Calculated properties

- Cu2Al2TeS3 in C2: Boltzmann equation in r2SCAN relative coherence contribution to the lattice thermal conductivity at room temperature (BTE, r2SCAN) 2.06 %, max/min LTC anisotropy at room temperature (DFT-r2SCAN + BTE) 1.27, 300 K lattice thermal conductivity (LTC) in the lowest-κ direction from r2SCAN Boltzmann transport calculations 5.01 W/m-K, mean relative phonon linewidth at room temperature (BTE, r2SCAN) 3.20 %, directionally averaged lattice contribution to the thermal conductivity at room temperature (DFT, r2SCAN) 5.75 W/m-K
- Al5As3S3 in Pmm2: Boltzmann equation in r2SCAN relative coherence contribution to the lattice thermal conductivity at room temperature (BTE, r2SCAN) 0.34 %, max/min LTC anisotropy at room temperature (DFT-r2SCAN + BTE) 2.72, 300 K lattice thermal conductivity (LTC) in the lowest-κ direction from r2SCAN Boltzmann transport calculations 12.53 W/m-K, mean relative phonon linewidth at room temperature (BTE, r2SCAN) 0.58 %, BTE-calculated mean phonon thermal conductivity κph at room temperature using the r²SCAN functional 21.99 W/m-K, average lattice thermal conductivity at room temperature for a grain size of 20 nm (r2SCAN) 4.04 W/m-K
- Ba3Ir2O9 in R-3c, No. 167: Boltzmann equation in r2SCAN relative coherence contribution to the lattice thermal conductivity at room temperature (BTE, r2SCAN) 11.27 %, r2SCAN average phonon linewidth-to-frequency ratio at room temperature 1.9 %
- HgCdPCl in Pmma, No. 51: Boltzmann equation in r2SCAN+rVV10 relative coherence contribution to the lattice thermal conductivity at room temperature (BTE, r2SCAN) 6.18 %, max/min LTC anisotropy at room temperature (DFT-r2SCAN + BTE) 2.93, 300 K lattice thermal conductivity (LTC) in the lowest-κ direction from r2SCAN Boltzmann transport calculations 0.74 W/m-K, mean relative phonon linewidth at room temperature (BTE, r2SCAN) 3.30 %, average lattice thermal conductivity at room temperature (r2SCAN+rVV10) 1.65 W/m-K
- La3AlS6 in Cmc2_1, No. 36: Boltzmann equation in r2SCAN relative coherence contribution to the lattice thermal conductivity at room temperature (BTE, r2SCAN) 5.81 %, max/min LTC anisotropy at room temperature (DFT-r2SCAN + BTE) 1.46, 300 K lattice thermal conductivity (LTC) in the lowest-κ direction from r2SCAN Boltzmann transport calculations 2.40 W/m-K, mean relative phonon linewidth at room temperature (BTE, r2SCAN) 1.69 %, BTE-calculated mean phonon thermal conductivity κph at room temperature using the r²SCAN functional 2.97 W/m-K
- arsenopyrite-type FeAsSe: Boltzmann equation in r2SCAN+rVV10 relative coherence contribution to the lattice thermal conductivity at room temperature (BTE, r2SCAN) 0.59 %, max/min LTC anisotropy at room temperature (DFT-r2SCAN + BTE) 1.12, 300 K lattice thermal conductivity (LTC) in the lowest-κ direction from r2SCAN Boltzmann transport calculations 25.38 W/m-K, mean relative phonon linewidth at room temperature (BTE, r2SCAN) 0.24 %, average lattice thermal conductivity at room temperature (r2SCAN+rVV10) 27.0 W/m-K
- SrLaZnRuO6 in Pc, No. 7: Boltzmann equation in r2SCAN relative coherence contribution to the lattice thermal conductivity at room temperature (BTE, r2SCAN) 15.74 %, mean relative phonon linewidth at room temperature (BTE, r2SCAN) 3.24 %
- Ag2MgSnS4 in P-42m, No. 111: Boltzmann equation in r2SCAN relative coherence contribution to the lattice thermal conductivity at room temperature (BTE, r2SCAN) 13.12 %, max/min LTC anisotropy at room temperature (DFT-r2SCAN + BTE) 1.63, 300 K lattice thermal conductivity (LTC) in the lowest-κ direction from r2SCAN Boltzmann transport calculations 0.75 W/m-K, mean relative phonon linewidth at room temperature (BTE, r2SCAN) 5.68 %, BTE-calculated mean phonon thermal conductivity κph at room temperature using the r²SCAN functional 1.06 W/m-K, average lattice thermal conductivity at room temperature for a grain size of 20 nm (r2SCAN) 0.719 W/m-K